Calculated properties

monoclinic HfO2 (space group #14), Co interstitial, charge +3, spin 1, about Ci symmetry, nucleus: Co with 4 O at 1.82 to 1.84 Å and 2 Hf at 2.59 Å, part of the defect and with the most spin / HSE06 (remark: not checked against measurements) / e²Qq/h (⁵⁹Co): -91.0 MHz / EFG asymmetry parameter η: 0.60
4H-SiC, Co interstitial, 4H polytype, charge 0, spin 1/2, about Cs symmetry, nucleus: Co with 4 C at 1.94 to 2.03 Å and 6 Si at 2.20 to 2.32 Å, part of the defect and with the most spin / DD-PBE0 on HSE06 geometries (remark: not checked against measurements; this charge is never the stable one) / e²Qq/h (⁵⁹Co): 109 MHz
wurtzite GaN (space group #186), Co atom occupying a Ga lattice site, charge 0, spin 2, about Cs symmetry, nucleus: Co with 4 N at 1.94 to 1.96 Å, part of the defect and with the most spin / r2SCAN on HSE06 geometries (remark: not checked against measurements) / e²Qq/h (⁵⁹Co): 180 MHz
diamond cubic Si, Co interstitial, charge +1, spin 1, about Td symmetry, nucleus: Co with 10 Si at 2.42 to 2.74 Å, part of the defect and with the most spin / HSE06 (remark: not checked against measurements) / e²Qq/h (⁵⁹Co): 0.00 MHz